1. fergusonite YNbO₄, F atom occupying an O lattice site, 8f lattice site located at 0.16, 0.29, 0.66: DFT-HSE06 (remark: further charges may be stable) trap level Et − Ev (0/1+) 3.95 eV, trap depth Ec − Et (0/1+) 1.29 eV, trap level Et − Ev (1-/0) 4.62 eV, trap depth Ec − Et (1-/0) 0.62 eV